* TaWCo3Ni3 (Amm2): PET-OMat-S (machine-learned potential) atomic volume 12 Å³/atom